At the HSE level, Sr3Ge2O7 [I4/mmm, tetragonal] shows a calculated VBM–CBM gap of 3.38 eV.
According to r²SCAN, Zn5Fe [Cmmm, orthorhombic] has a ρ × λ (worst axis) of 55.9 ×10⁻¹⁶ Ω m².